compound, system, theory, remark, average bond length d of surface F atoms with 1 cation neighbor [Å], average Bader charge of surface F bonded to 1 cation [e], mean net charge (Bader) on surface FH with no bonded cation neighbours [e], mean bond length of surface oxygen with 3 cation neighbours [Å], mean net Bader charge of surface O coordinated to 3 metal atoms [e], average M–OH bond length for surface OH coordinated to 2 cations [Å]
isolated slab of 4 cation layers cleaved from bulk rutile SnO2 (P42/mnm) along the (110) plane, "2×1 slab model with a 43 Å² cross section, 4 HF added to each of its two faces", r²SCAN+rVV10, not checked against measurements, 1.98, -0.74, -0.01, 2.06, -1.30, 2.07